Task: estimate the revTPSS result for WNb3Mo2C3 [P3m1].
Answer: D(E) averaged from about 0.2 eV below to about 0.2 eV above EF 0.371 states/eV per atom